Calculated properties

Cu₃PSe₂S₂ in C2 by DFT (r2SCAN) -> shear modulus 33 GPa, Young's modulus E 88 GPa